Simulation summary

NbCrN (space group P4/nmm), neutral N-on-Cr antisite, 24-atom cell, from the pure elements / OFR2 (remark: doubtful: it includes the strain energy of another functional's geometry) / formation energy: 1.60 eV
Ba2ZrTiO6 (space group Fm-3m), neutral Zr-on-Ti antisite, 40-atom cell, from the pure elements / PET-OMat-S (machine-learned potential) / formation energy: -0.79 eV
Ga₂Al₅P₄As₃ (space group P1, #1), neutral Al vacancy (site 5 of 5), 28-atom cell, from the pure elements / vdW-DF2 (remark: doubtful: it includes the strain energy of another functional's geometry) / formation energy: 4.54 eV
TaAl7 (space group Fm-3m), neutral Al vacancy (next to 12 Al), 64-atom cell, Al-rich / HSE06 (remark: doubtful: it includes the strain energy of another functional's geometry) / formation energy: -0.40 eV
Pt₃Ag (space group C2/m, #12), neutral Pt-on-Ag antisite defect, 36-atom cell, Ag-rich / r²SCAN+D3(BJ) (remark: doubtful: it includes the strain energy of another functional's geometry) / formation energy: 0.22 eV
TaRhCu₂ (space group I4̄m2, #119), neutral Cu vacancy (site 1 of 2), 36-atom cell, from the pure elements / r2SCAN / formation energy: 0.87 eV
W₄Mo₃ (space group C2/m, #12), neutral W vacancy (site 1 of 2), 28-atom cell, Mo-rich / r2SCAN / formation energy: 3.61 eV
Sr2CuSi (space group R3m), neutral Si vacancy, 28-atom cell, from the pure elements / HSE06 (remark: doubtful: it includes the strain energy of another functional's geometry) / formation energy: 1.61 eV